DFT results

[PBEsol on r2SCAN geometries] HfN (hafnium(III) nitride) (Fm-3m, #225), dissolved Ir, rich limits from the elemental reference phases or the onset of spontaneous vacancy formation, neglecting secondary compound phases (remark: the same calculation in r2SCAN missed its lab check): equilibrium activation energy Q for diffusion via Hf vacancies in the Hf-rich limit, measured from its lowest-energy site = 6.21 eV, Q (V_N mechanism, equilibrium, Hf-rich, from the most stable site) = 3.38 eV, Q (V_Hf mechanism, equilibrium, N-rich, from the most stable site) = 2.79 eV, equilibrium activation energy Q for diffusion via N vacancies in the N-rich limit, measured from its lowest-energy site = 7.55 eV
[RPBE on r2SCAN geometries] HfC (hafnium(IV) carbide) (Fm-3m, #225), dissolved Zr, rich limits from the elemental reference phases or the onset of spontaneous vacancy formation, neglecting secondary compound phases (remark: the same calculation in r2SCAN missed its lab check; this route is in doubt): equilibrium activation energy Q for diffusion via Hf vacancies in the Hf-rich limit, measured from its lowest-energy site = 12.03 eV, Q (V_Hf mechanism, equilibrium, C-rich, from the most stable site) = 10.91 eV